Computed values

## 4H-carborundum, complex of an oxygen atom occupying a carbon lattice site and a beryllium atom occupying a silicon lattice site, 4H polytype, charge 0, on the C site with 4 Si at 1.88 to 1.90 Å and the Si site with 4 C at 1.88 to 1.89 Å, atom: Be with 3 C at 1.79 to 1.80 Å, part of the defect
r2SCAN ΔSCF results
remark: such values missed their lab check, which had only other elements
core-level Be 1s binding-energy shift (relative to Be on Si's site at charge -2): 1.47 eV